DFT results

compound & space group & system & theory & remark & result \\
\hline
Mg₂Ti₃AlS₈ & R3̄m & neutral S-site vacancy (next to 1 Al, 1 Mg and 2 Ti), 28-atom cell, from the pure elements & DFT (PBEsol) & - & E_f 3.5 eV \\
MnCo₃ & R3̄m & - & hybrid DFT (HSE06) & - & calculated band gap 0.0 eV \\
Ta₃Nb₂C₂N₃ & P3m1 & neutral C-on-N antisite (next to 6 Nb), 40-atom cell, from the pure elements & SevenNet-0 (machine-learned potential) & - & E_f 1.6 eV \\
CuSn₂S₄ & Fd3̄m & neutral S-on-Cu antisite, 28-atom cell, from the pure elements & DFT (r2SCAN) & - & E_f 2.0 eV \\
Zr₃Ti₃SiAs₂ & P6̄2m & (101̄0)-oriented surface, 12.0 Å film & hybrid DFT (HSE06) & - & density of states within about 0.2 eV of the Fermi energy 0.610 states/eV per atom \\
Ta2Ti6Si5Ge3 & Pm & Mo substituting for Ta (next to 3 Ge, 5 Si, 2 Ta and 2 Ti), 1 in 4 & DFT (PBEsol) & - & substitution energy 0.3 eV \\
Fr₂MgS₂ & Ibam & neutral Fr-site vacancy, 30-atom cell & r2SCAN0 & doubtful: the run may have ended in a false, metastable or unconverged electronic or spin state & net magnetic moment of the simulation cell (spin only) 0.500 μB; max. atomic spin moment m_s 0.140 μB \\
CoPdNi2 & I-4m2 & (100) surface, 7.1 Å film & rMS-RPBEl & - & magnetic moment 1.0 μB/atom \\
Rb₂LiTiCl₆ & P3̄m1 & (101̄0)-oriented surface, 12.1 Å film & HSE12s & - & magnetic moment 0.1 μB/atom \\
MgZn₆Ga₂ & Immm & (010)-oriented surface, 11.1 Å film & DFT (r2SCAN) & - & electron work function 4.3 eV \\
LaY₃PtCu₃ & Pmm2 & - & DFT (r2SCAN) & - & K_0 72 GPa \\
Ba₃Sr₂SnS₆ & C2 & - & PET-MAD-S 1.6 (machine-learned potential) & - & average volume per atom 30 Å³ per atom \\
niobium(IV) selenide (NbSe₂) & P6₃/mmc & Bi atom occupying a Se lattice site (site 2 of 2), 1 in 32 & HSE06+D3(BJ) & doubtful: the cells may differ in a second way, such as a distortion that only some of them made, so their differences needn't come from the stated change & substitution energy 1.8 eV \\
Ba₂NF & R3̄m & (101̄0)-oriented surface, 8.0 Å film & r2SCAN+D3(BJ) & - & E_surf 0.9 J m-2 \\
Y4RuNi3 & P4/mmm & - & DFT (r2SCAN) & - & formation energy from the elements -0.4 eV per atom \\
iron pernitride (FeN₂) & Pnnm & - & HSEsol & - & density of states within about 0.4 eV of the Fermi energy 0.168 states/eV per atom \\